Simulation summary

adsorbed I atom on Si-terminated t-WSi2(112) was studied in rev-vdW-DF2 (remark: this method missed its lab check on binding energies), where its harmonic Gibbs free energy of adsorption at 10 Pa and 200 °C equals -1.76 eV, its harmonic Gibbs free energy of adsorption at 10 Pa and 300 °C equals -1.56 eV and its harmonic Gibbs free energy of adsorption at 10 Pa and 400 °C equals -1.35 eV.